Calculated properties

| crystal | case | functional | remark | Fermi level position above the Si₀.₇₅Ge₀.₂₅ VBM where the stable charge state changes between +2 and 0 [eV] | Fermi level position above the Si₀.₇₅Ge₀.₂₅ VBM where the stable charge state changes between +1 and 0 [eV] |
|---|---|---|---|---|---|
| Ge vacancy near the interface of pseudomorphic Si₀.₇₅Ge₀.₂₅ on Si(001) | d_int = 3.4 Å in Si₀.₇₅Ge₀.₂₅ (interface #1), 1NN shell: 2 Ge, 2 Si | HISS | one site in one model; one charge is only metastable; includes a wider rearrangement of the stack; the same calculation in HSE06 missed its lab check | -0.05 | -0.07 |